{"compound": "IrSiS", "space_group": "P21/c", "method": "r2SCANh", "theoretical minimum direct band gap [eV]": 1.98, "ρ_calc [g/cm3]": 8.84, "E_hull (compound itself excluded from the hull) [meV/atom]": -34}
{"compound": "PdTi4Te8", "space_group": "P-3m1, No. 164", "method": "r2SCAN", "volume [Å^3/atom]": 26}